First-principles data

rev-vdW-DF2 run on Si/Ti-terminated TiSi(210) with C in a subsurface interstitial position, axes b < c < a, 1.0 C atoms/nm², most stable site 2.15 to 4.3 Å deep finished: height of C above the clean surface's top atoms = -4.31 Å, distance from C to the nearest Si = 1.93 Å, distance from C to the nearest Ti = 2.03 Å, Bader charge of C = -2.13 e